Calculated properties

[r2SCAN+U] SrVSi2O7 (Cmcm): average Bader volume per Sr atom = 16.4 Å³, average Bader volume per V atom = 8.1 Å³, average Bader volume per Si atom = 2.7 Å³, average Bader volume per O atom = 15.2 Å³
[r2SCAN+rVV10] La₃SnSb (Cmmm, No. 65): average Bader volume per La atom = 28.6 Å³, average Bader volume per Sn atom = 39.8 Å³, average Bader volume per Sb atom = 40.0 Å³
[r²SCAN] LiSr₄Ag₃ (Pmm2, No. 25): average Bader volume per Li atom = 4.6 Å³, average Bader volume per Sr atom = 25.9 Å³, average Bader volume per Ag atom = 47.8 Å³
[r2SCAN+rVV10] C3H10Cl5Hg2N (P-1): average Bader volume per N atom = 8.7 Å³, average Bader volume per H atom = 5.9 Å³, average Bader volume per Hg atom = 23.1 Å³, average Bader volume per C atom = 9.5 Å³, average Bader volume per Cl atom = 31.3 Å³
[r²SCAN] NiPt₃ (I4/mmm, No. 139): average Bader volume per Ni atom = 10.0 Å³, average Bader volume per Pt atom = 15.8 Å³
[r²SCAN] CaIrGa₄ (Cmcm, No. 63): average Bader volume per Ca atom = 13.3 Å³, average Bader volume per Ir atom = 23.6 Å³, average Bader volume per Ga atom = 18.2 Å³
[r2SCAN+U] Na₂Cu₂PoO₆ (C2/m, No. 12): average Bader volume per Na atom = 8.3 Å³, average Bader volume per Cu atom = 10.4 Å³, average Bader volume per Po atom = 12.0 Å³, average Bader volume per O atom = 15.4 Å³
[r²SCAN] Cs₂(OH)F (P2₁/m, No. 11): average Bader volume per Cs atom = 36.5 Å³, average Bader volume per O atom = 20.1 Å³, average Bader volume per H atom = 3.9 Å³, average Bader volume per F atom = 19.6 Å³
[r²SCAN] In5Ga4Sn (Cm): average Bader volume per In atom = 25.1 Å³, average Bader volume per Ga atom = 21.2 Å³, average Bader volume per Sn atom = 28.6 Å³
[r²SCAN] PuAlSiH (P-6m2, No. 187): average Bader volume per Pu atom = 20.9 Å³, average Bader volume per Al atom = 6.9 Å³, average Bader volume per Si atom = 27.7 Å³, average Bader volume per H atom = 7.0 Å³
[r²SCAN] Nb₃V₂Rh (Cmmm, No. 65): average Bader volume per Nb atom = 16.4 Å³, average Bader volume per V atom = 12.7 Å³, average Bader volume per Rh atom = 19.6 Å³
[r²SCAN] YNiC2 (Amm2): average Bader volume per Y atom = 13.6 Å³, average Bader volume per Ni atom = 12.7 Å³, average Bader volume per C atom = 11.1 Å³
[r²SCAN] LiCd3 (P63/mmc): average Bader volume per Li atom = 3.8 Å³, average Bader volume per Cd atom = 24.8 Å³
[r2SCAN+U] Sr₂NpPuO₆ (P2₁/c, No. 14): average Bader volume per Sr atom = 17.1 Å³, average Bader volume per Np atom = 16.4 Å³, average Bader volume per Pu atom = 16.1 Å³, average Bader volume per O atom = 15.3 Å³
[r²SCAN] Au₈In₃Sn (Cm, No. 8): average Bader volume per Au atom = 22.5 Å³, average Bader volume per In atom = 19.6 Å³, average Bader volume per Sn atom = 20.5 Å³
[r²SCAN] Ca3InGa3 (C2/m): average Bader volume per Ca atom = 16.0 Å³, average Bader volume per In atom = 30.1 Å³, average Bader volume per Ga atom = 33.2 Å³
[r²SCAN] LuCoSi (Pnma, No. 62): average Bader volume per Lu atom = 13.8 Å³, average Bader volume per Co atom = 15.2 Å³, average Bader volume per Si atom = 18.1 Å³
[r2SCAN+U+rVV10] RbMnBrCl2 (R-3m): average Bader volume per Rb atom = 29.7 Å³, average Bader volume per Mn atom = 11.1 Å³, average Bader volume per Br atom = 35.3 Å³, average Bader volume per Cl atom = 32.1 Å³
[r²SCAN] Co2SnAs (P21/c): average Bader volume per Co atom = 12.0 Å³, average Bader volume per Sn atom = 18.4 Å³, average Bader volume per As atom = 16.1 Å³
[r2SCAN+rVV10] C12H10BiI3N2 (P-1): average Bader volume per N atom = 14.7 Å³, average Bader volume per H atom = 6.3 Å³, average Bader volume per C atom = 10.9 Å³, average Bader volume per Bi atom = 23.5 Å³, average Bader volume per I atom = 50.9 Å³
[r²SCAN] Ce₂Ni₂Zn (Immm, No. 71): average Bader volume per Ce atom = 20.9 Å³, average Bader volume per Ni atom = 16.9 Å³, average Bader volume per Zn atom = 17.8 Å³
[r²SCAN] Sr3Pd2Pt2Ga4 (P-3m1): average Bader volume per Sr atom = 19.5 Å³, average Bader volume per Pd atom = 27.5 Å³, average Bader volume per Pt atom = 32.8 Å³, average Bader volume per Ga atom = 19.7 Å³
[r²SCAN] Ti₆ZnAs₂ (P-62m, No. 189): average Bader volume per Ti atom = 12.5 Å³, average Bader volume per Zn atom = 20.9 Å³, average Bader volume per As atom = 24.1 Å³
[r²SCAN] HfZr₂RhAu₂Al₃ (Amm2, No. 38): average Bader volume per Hf atom = 14.4 Å³, average Bader volume per Zr atom = 14.4 Å³, average Bader volume per Rh atom = 31.0 Å³, average Bader volume per Au atom = 30.2 Å³, average Bader volume per Al atom = 8.9 Å³
[r²SCAN] Ni3PdAl4 (P4/mmm): average Bader volume per Ni atom = 17.5 Å³, average Bader volume per Pd atom = 22.2 Å³, average Bader volume per Al atom = 6.1 Å³
[r2SCAN+rVV10] K₂SrCd₂S₄ (C2/m, No. 12): average Bader volume per K atom = 22.5 Å³, average Bader volume per Sr atom = 18.3 Å³, average Bader volume per Cd atom = 19.5 Å³, average Bader volume per S atom = 34.8 Å³
[r2SCAN+U] V₅O₉ (P1, No. 1): average Bader volume per V atom = 7.4 Å³, average Bader volume per O atom = 11.7 Å³
[r²SCAN] WFe5 (P4/mmm): average Bader volume per W atom = 15.2 Å³, average Bader volume per Fe atom = 11.7 Å³
[r²SCAN] KNa3TcO5 (C2/m): average Bader volume per K atom = 18.9 Å³, average Bader volume per Na atom = 8.6 Å³, average Bader volume per Tc atom = 10.7 Å³, average Bader volume per O atom = 17.7 Å³
[r2SCAN+rVV10] Cs2TlIrCl6 (Fm-3m): average Bader volume per Cs atom = 38.8 Å³, average Bader volume per Tl atom = 26.9 Å³, average Bader volume per Ir atom = 14.9 Å³, average Bader volume per Cl atom = 29.8 Å³
[r²SCAN] OsSe2 (Pa-3): average Bader volume per Os atom = 16.8 Å³, average Bader volume per Se atom = 18.3 Å³
[r2SCAN+U] V₄O₇F₅ (P1, No. 1): average Bader volume per V atom = 6.6 Å³, average Bader volume per O atom = 14.4 Å³, average Bader volume per F atom = 13.5 Å³